Task: estimate the PBEsol result for CdHg11S12 (Pm).
Answer: excess enthalpy over a mechanical mixture of R3m CdS and R3m HgS 0.826 meV per atom

Q: What does r²SCAN give for a slab cut parallel to the (110) plane of VO2 (thickness ≈ 13 Å)?
A: The vacuum work function is 5.74 eV.

Q: What does PBEsol give for the Ca6PdAu5(010) surface (Cmmm) (22.6 Å thick layer)?
A: The calculated E_gap is 0.00 eV.

Q: What does HSE06 give for neutral S(Se) (site 2 of 2) in ordered HgS0.75Se0.25 (P3m1) (supercell of 48 atoms)?
A: The calculated HOMO-LUMO energy gap ΔE_HL is 0.110 eV.